First-principles data

crystal  space group  case  functional  calculated band gap [eV]
Y4Sc3  I4/mmm  (101) surface, 6.8 Å film  HSE06 hybrid DFT  0.00
Hf3ZnO  Cmcm  (110) surface, 9.6 Å thick film  r2SCAN meta-GGA  0.00
AlIn5P2As3Sb  Pm  -  CAM-B3LYP  2.71
Ta2Pt2SiGe  Pmn21  -  r2SCAN meta-GGA  0.00
Ti2CoNi  Amm2  -  mBEEF  0.00
MgSbSe2I  C2/m  (010) surface, 6.1 Å thick film  HSE06 hybrid DFT  1.16
AgZn2GaTe4  Pm  -  r2SCAN meta-GGA  0.00
Pd2CuAl  I4/mmm  (100) surface, 10.0 Å thick film  MS0  0.00